First-principles data

When the Zr4CuSe4S4(001) surface (space group F-43m, #216) (5.2 Å film) is calculated with LDA, the electron work function is 4.44 eV. When the Ti2TaGe2(100) surface (space group P4/mbm, #127) (10.2 Å film) is calculated with HSE06, the electron work function is 4.18 eV. We ran LDA on the Fe4Ni(10-11) surface (space group R-3m, #166) (8.4 Å film) and found that its electron work function is 4.34 eV. We ran PBEsol on the TiPd2(001) surface (space group I4/mmm, #139) (4.3 Å film) and found that its electron work function is 4.95 eV. We ran r2SCAN+SOC on the Mg6AuBi2(10-10) surface (space group P-62m, #189) (13.2 Å film) and found that its electron work function is 3.67 eV. When the CoPt2Ni(11-20) surface (space group R-3m, #166) (8.0 Å film) is calculated with HSE06, the electron work function is 4.60 eV. We ran HSE06 on the La2Cu2Ga(101) surface (space group P4/mbm, #127) (7.0 Å film) and found that its electron work function is 2.82 eV. We ran r2SCAN on the Ge2SbTe4(110) surface (space group C2/m, #12) (11.6 Å film) and found that its electron work function is 4.62 eV. We ran PBEsol on the Fe3GaAl2(101) surface (space group P4/mmm, #123) (10.8 Å film) and found that its electron work function is 4.16 eV. We ran MS-B86bl on the TaNb2Si6(001) surface (space group C222, #21) (6.6 Å film) and found that its electron work function is 3.95 eV. When the (10-10) surface of Ca2Cu3Ga (space group P63/mmc) (4.6 Å film) is calculated with HISS, the electron work function is 2.67 eV. When the MnAl2(010) surface (space group Fddd, #70) (7.9 Å film) is calculated with LDA, the electron work function is 4.71 eV. When the Ti2GaGe3(110) surface (space group Amm2, #38) (7.7 Å film) is calculated with r2SCAN+SOC, the electron work function is 4.34 eV. When the SrLaCo(100) surface (space group Cmcm, #63) (3.9 Å film) is calculated with PBEsol (remark: doubtful: a label or description may not fit the structure that was computed), the electron work function is 2.71 eV. When the (110) surface of HfZr2Cu (space group P4/mmm) (6.7 Å film) is calculated with HSE06, the electron work function is 3.80 eV. We ran r2SCAN+SOC on the HgTl(110) surface (space group Pm-3m, #221) (10.6 Å film) and found that its electron work function is 3.88 eV. When the (10-10) surface of Sc3Ga4Ge2 (space group P-62m) (17.8 Å film) is calculated with HSE12, the electron work function is 3.54 eV. When the La2PtPd2(100) surface (space group Immm, #71) (12.4 Å film) is calculated with r2SCAN, the electron work function is 3.14 eV. When a (001) film of SrIr4Ga2Ge4 (about 9 Å thick (on the ordered crystal's own axes)) is calculated with optB88-vdW, the electron work function is 4.99 eV. When Br substituting for Se (3-fold site) in a sheet of As2Se3 (1 in 27) is calculated with PBEsol (remark: doubtful), the electron work function is 4.30 eV. We ran TM on a (100) slab of NbIr2Cu (about 8 Å thick ({110} on the underlying tetragonal axes), with Zn for the outermost Cu) and found that its electron work function is 4.71 eV. When the Y2Nb2C3(110) surface (space group C2/m, #12) (9.7 Å film) is calculated with r2SCAN, the electron work function is 2.38 eV. When the ZrRh5Al4(110) surface (space group P4/mmm, #123) (8.4 Å film) is calculated with PBEsol, the electron work function is 4.55 eV. We ran BLYP on the Mn2PtPd(110) surface (space group Pmmm, #47) (8.9 Å film) (remark: not the ground state) and found that its electron work function is 4.27 eV. When the TiW2Mn(100) surface (space group P4/nmm, #129) (6.5 Å film) is calculated with PBEsol (remark: doubtful), the electron work function is 4.75 eV. When the Zr3MoAl2N2(11-20) surface (space group P3m1, #156) (4.8 Å film) is calculated with HSE06, the electron work function is 3.36 eV. We ran r2SCAN on the Zr4TiIn3(100) surface (space group I4/mmm, #139) (4.3 Å film) and found that its electron work function is 3.79 eV. When the La2RhSe(11-20) surface (space group R-3m, #166) (6.2 Å film) is calculated with AM05, the electron work function is 2.59 eV. We ran r2SCAN+SOC on the Ag2Cu3(101) surface (space group I4/mmm, #139) (8.2 Å film) and found that its electron work function is 4.30 eV. When the ScRuIn(10-10) surface (space group P-62m, #189) (10.9 Å film) is calculated with PBEsol, the electron work function is 4.28 eV. When the (001) surface of Mg2YGa4 (space group C2/c) (11.5 Å film) is calculated with r2SCAN, the electron work function is 3.85 eV. When the UB12(001) surface (space group Fm-3m, #225) (3.7 Å film) is calculated with rVV10, the electron work function is 5.04 eV. In experiments on UB12 (Fm-3m), the work function is 2.89 eV (extrapolated to 0 K from linear high-temperature dependence).